First-principles data

When an ordered monolayer of the phosphonic acid C11H23O3P (R-PO(OH)2 → RPO3H* + ½ H2, R = undec-10-enyl) on pristine (110) facet of Mo is calculated with optB88-vdW on rev-vdW-DF2 geometries (remark: not checked against measurements; a small difference, which magnifies errors), the grafting energy per additional molecule between grafting densities of 3.58 and 4.09 nm⁻² (negative = favourable) is -4.4 eV and the grafting energy per additional molecule between grafting densities of 4.09 and 4.77 nm⁻² (negative = favourable) is -5.2 eV.